Computed values

Formula & Symmetry & Case & Theory & Remark & Voronoi spin population of the atom [electrons] \\
\hline
diamond cubic Si & Fd-3m & Ge on Si's site next to a vacancy of Si, charge +1, spin 1/2, about Cs symmetry, nucleus: Si with 4 Si at 2.36 Å, 5.92 Å from the atom with the most spin, mean of 2 alike & DD-PBE0 on HSE06 geometries & sensitive to the k-mesh & 0.015 \\